| Compound | Symmetry | Case | Theory | Mean radial shift ⟨Δr⟩ of the defect's first neighbours (negative if inward) [Å] | Largest displacement magnitude among host-lattice atoms [Å] |
|---|---|---|---|---|---|
| CoPdO3 | #148 | neutral antisite cobalt on the palladium sublattice (Co(Pd)), 40 atoms per supercell | r2SCAN | -0.045 | 0.068 |
| Ti2TaMo6 | #12 | neutral molybdenum vacancy (V(Mo)) (14-fold site), 27 atoms per supercell | r2SCAN | -0.021 | 0.114 |
| ordered Si0.5Ge0.2Sn0.3 | #44 | neutral germanium vacancy (V(Ge)) (next to 4 Si), 30 atoms per supercell | r2SCAN | -0.189 | 0.349 |
| LiNb2O4 | Pnnm | neutral Li vacancy, 28-atom cell | PBEsol | 0.066 | 0.082 |
| Ga5Al7 | #12 | neutral aluminum vacancy (V(Al)) (next to 6 Al and 6 Ga), 36 atoms per supercell | r2SCAN | -0.044 | 0.099 |
| Sr4Mg3Al | #123 | neutral antisite magnesium on the strontium sublattice (Mg(Sr)) (8-fold site), 32 atoms per supercell | r2SCAN | -0.413 | 0.532 |
| Y3Si | Pnma | neutral Si vacancy, 32-atom cell | r2SCAN | 0.012 | 0.159 |
| Y8Ni | P-62m | neutral Y vacancy (13-fold site), 27-atom cell | r2SCAN | -0.007 | 0.231 |
| TeO3 (tellurium(VI) oxide) | #182 | neutral oxygen vacancy (V(O)), 48 atoms per supercell | r2SCAN | 0.061 | 0.229 |
| ScTi3 | P63/mmc | neutral Ti vacancy, 24-atom cell | r2SCAN | 0.018 | 0.216 |
| Nb6WC2N5 | P1 | neutral N-on-C antisite (next to 6 Nb), 28-atom cell | r2SCAN | 0.002 | 0.013 |
| Ba4PtPd2 | #122 | neutral antisite palladium on the platinum sublattice (Pd(Pt)), 28 atoms per supercell | r2SCAN | 0.029 | 0.031 |